Calculated properties

tetradymite-type Sb2SeTe2, nanosheet, 1 layer thick by PBE+D3(BJ) -> conduction band minimum below the vacuum level 4.21 eV
niobium nitride, slab model of the (10-10) surface, roughly 8 Å in thickness, outermost Nb sites occupied by Hf by PBE -> electron work function 3.85 eV
NbMoS2Se2 (No. 187) by rev-vdW-DF2 -> calculated band gap 0.00 eV
L10 NiFe (No. 123) by WC -> magnetic moment per atom 1.58 μ_B/atom [expt.: Fe0.5Ni0.5 (alloy, Fm-3m): saturation moment per atom = 1.56 μB (single crystal, 300 K, disordered, volume magnetization)]
CsCl-type cesium iodide (No. 221), (110) slab, 16.5 Å thick film by PBE+D3(BJ) -> ionization energy 4.95 eV [expt.: CsI (Pm-3m): ionisation energy = 6.4 eV (photoemission threshold)]
Hf2ZrSe6 (No. 12), nanosheet, layer count 2 by PBE0@PBE -> ionization energy 6.21 eV
low cristobalite (silica), (100) slab, 12.7 Å thick film by PBE -> average nearest-neighbor distance 1.594 Å, extent of the slab's atomic coordinates along the surface normal 11.66 Å, min. internuclear distance 1.531 Å
WMo (No. 74) by PBE -> lattice parameter a 3.169 Å, lattice parameter b 4.486 Å, c lattice constant 8.978 Å, ρ_calc 14.56 g/cm^3, average nearest-neighbor distance 2.746 Å, min. internuclear distance 2.746 Å